DFT results

BiSbS2F2 in Pmn21 was studied in DD-r²SCANH, where its calculated lowest direct band-gap energy E_dir equals 2.737 eV.
Within DFT-PBEsol, TiTaMo2Ge2 (titanium tantalum molybdenum germanide) in P4mm, #99 (remark: doubtful: the cell is unstable against strain in DFT) is found to have a second-order elastic constant C11 of 203.6 GPa, a second-order elastic constant C12 of 269.2 GPa, a second-order elastic constant C13 of 117.1 GPa, a second-order elastic constant C33 of 385.5 GPa and a second-order elastic constant C44 of 63.38 GPa.
PbGe4Si in P3m1, #156 was studied in MS2, where its formation enthalpy equals 0.20 eV atom⁻¹.
Within DFT-HSE06, V2Mn in I4/mmm is found to have a calculated band-gap energy of 0.00 eV.
InSb3Se4Te2 in R3m, #160 was studied in DFT-HSE06 (remark: doubtful: it includes the strain energy of another functional's geometry), where its formation enthalpy equals -0.24 eV atom⁻¹.
In3PAs2 in I4/mmm, #139 was studied in MACE-MPA-0 (machine-learned potential), where its second-order elastic constant C44 equals 20.74 GPa, its Poisson's ratio from the Hill-averaged bulk and shear moduli equals 0.314, its polycrystalline longitudinal sound velocity equals 4.066 km s⁻¹, its transverse acoustic velocity vT in polycrystalline form equals 2.119 km s⁻¹ and its Debye temperature ΘD from the average sound velocity equals 249.7 K.
Mg2Nb2O7 (magnesium niobium oxide) in C2/m, #12 was studied in DFT-r2SCAN, where its calculated band-gap energy equals 3.90 eV.
Hf2InB2 (hafnium indium boride) in Cmmm, #65 was studied in DFT-HSE06, where its calculated band-gap energy equals 0.00 eV.
Within HSEsol, double perovskite Cs2AgSbBr6 in Fm-3m is found to have a calculated lowest direct band-gap energy E_dir of 2.639 eV.
Within DFT (LDA), γ-MgH2 in Pbcn (started as Pbcn) is found to have a formation enthalpy of -0.30 eV atom⁻¹. In the lab, MgH2 (P42/mnm) shows a formation enthalpy of -74.6 kJ/mol.
Within LAK, the Sr-Sn-Bi compound SrSn2Bi in P4/mmm, #123 is found to have a cell volume per atom of 32.0 Å^3/atom.
Within DFT-r2SCAN, CuScSe2 (copper scandium selenide) in I-42d, #122 (remark: without LO-TO splitting) is found to have a highest-frequency Γ mode without LO–TO splitting of 285 cm^-1.
ordered Ga0.5Al0.5As0.5Sb0.5 in P3m1, #156 was studied in AM05 (remark: doubtful: the gap is so narrow that the bands may be inverted), where its direction-averaged hole mass mh (harmonic mean) equals 0.126 m_0.
ordered In0.6Ga0.4As0.2Sb0.8 in R3m, #160 (-2.25% uniaxial strain along [0001], other dimensions held) was studied in DFT-PBEsol, where its softest optical mode frequency at q = 0 (negative if unstable) equals 24.52 cm^-1.
Within GFN1-xTB (tight binding), GeBi2SeTe3 in R3m, #160 (+2.4% biaxial strain in the (11-20) plane) (remark: without LO-TO splitting) is found to have a highest-frequency Γ mode without LO–TO splitting of 230 cm^-1.
Within PET-OMat-S (machine-learned potential), ordered Sn0.5Ge0.5 in P-6m2, #187 (-1.5% uniaxial strain along [0001]) is found to have a total energy per atom referenced to zero strain of 1.871 meV atom⁻¹ and a σ (uniaxial, tension positive) of -1.335 GPa.
Ba3LaY3O9 (barium lanthanum yttrium oxide) in R3, #146 was studied in DFT-PBEsol (remark: doubtful), where its direction-averaged hole mass mh (harmonic mean) equals 1.647 m_0.
Within SevenNet-l3i5 (machine-learned potential), Hf4ZnSnO2 in P-6m2 is found to have a second-order elastic constant C44 of 27.56 GPa, a Poisson's ratio from the Hill-averaged bulk and shear moduli of 0.372, a polycrystalline longitudinal sound velocity of 3.862 km s⁻¹, a transverse acoustic velocity vT in polycrystalline form of 1.744 km s⁻¹ and a Debye temperature ΘD from the average sound velocity of 229.5 K.
Within rev-vdW-DF2, ZrAu2Al in P63/mmc (remark: doubtful: it includes the strain energy of another functional's geometry) is found to have a formation enthalpy of -0.58 eV atom⁻¹.
Within MACE-MPA-0+D3(BJ) (machine-learned potential), YGaCO in P63mc is found to have a second-order elastic constant C44 of 58.41 GPa, a Poisson's ratio from the Hill-averaged bulk and shear moduli of 0.290, a polycrystalline longitudinal sound velocity of 6.441 km s⁻¹, a transverse acoustic velocity vT in polycrystalline form of 3.504 km s⁻¹ and a Debye temperature ΘD from the average sound velocity of 490.0 K.
the Ir-Ag-In compound IrAgIn2 in Pmmm, #47 was studied in DFT-PBEsol, where its calculated band-gap energy equals 0.00 eV.
NdTaSbO in P4/nmm, #129 was studied in DFT-PBEsol, where its formation enthalpy equals -1.63 eV atom⁻¹.
Within DFT-PBEsol, In2Sc3P2N3 in C2/m, #12 (remark: doubtful: the cell and its end members may not have kept one structure) is found to have a ΔH_mix relative to In2Sc3N5 (C2/m) and In2Sc3P5 (C2/m) of 198.1 meV atom⁻¹.
Within PET-MAD-S 1.6+D3(BJ) (machine-learned potential), ordered In0.2Ga0.8Sb0.2P0.8 in Cm, #8 is found to have a K0 of 71 GPa.